DFT results

triclinic bismuth niobate, Be dopant on a Bi site (6-fold site), 1 in 4
functional: DD-r2SCANH
calculated energy gap between occupied and unoccupied states: 1.200 eV

SrWO4 (strontium tungstate) (No. 15), Au dopant on a W site, 1 in 4
functional: HSE
calculated energy gap between occupied and unoccupied states: 1.476 eV
total magnetic moment per cell: 3 Bohr magnetons
maximum spin magnetic moment on a single atom: 0.736 Bohr magnetons

InGa4Al2As7 (R3m)
functional: GGA-PBEsol
calculated energy gap between occupied and unoccupied states: 0.168 eV
calculated maximum bandgap in the neighbourhood of the Fermi energy: 0.267 eV

In2AlPSb2 (No. 156), neutral antisite Al on the In sublattice (site 4 of 4), 48-atom cell
functional: HSE
calculated energy gap between occupied and unoccupied states: 0.090 eV

CuIn5S4Se4 (No. 111), neutral In vacancy (next to 4 Se), 28-atom cell
functional: GGA-PBEsol
calculated energy gap between occupied and unoccupied states: 0.000 eV

Ag6GeSO8 (No. 141), Au dopant on an Ag site (5-fold site), 1 in 12
functional: HSE
calculated energy gap between occupied and unoccupied states: 1.169 eV

Cs2KIrO6 (No. 225), S dopant on an O site, 1 in 24
functional: r2SCAN50
calculated energy gap between occupied and unoccupied states: 2.542 eV

stannite Cu2ZnGeTe4
functional: HSE
calculated energy gap between occupied and unoccupied states: 0.403 eV

Cu2ZnSnS4 (CZTS) (No. 82), Ni dopant on a Sn site, 1 in 5
functional: r2SCAN+rVV10
calculated energy gap between occupied and unoccupied states: 0.000 eV

RbMo3S3 (No. 176)
functional: WC
calculated energy gap between occupied and unoccupied states: 0.000 eV

Sr2IrNiO6 (No. 87), La dopant on a Sr site, 1 in 8
functional: r²SCAN
remark: doubtful
calculated energy gap between occupied and unoccupied states: 0.000 eV

V3O7 (trivanadium heptoxide) (No. 59)
functional: HISS
calculated energy gap between occupied and unoccupied states: 2.525 eV
maximum spin magnetic moment on a single atom: 0.781 Bohr magnetons